{"compound": "chlorine-passivated Si(100)-2×1 surface with a single Cl on every dimer atom", "system": "surface Si atom (bonded to 2 Si, and to 2 O of the adsorbate; 1.1 Å below the adsorbate-free surface's top heavy atom) beside intact adsorbed RuO4, adsorbate coverage of 0.85 per nm²", "method": "r2SCAN+rVV10", "remark": "at best metastable, as a reacted form is lower; a bond of the surface opens", "Si-Si bond length (min) [Å]": 2.38, "longest Si-Si bond distance [Å]": 2.44, "minimum Si–O bond distance to the adsorbed species [Å]": 1.69, "longest Si–O bond length to the adsorbate [Å]": 1.70}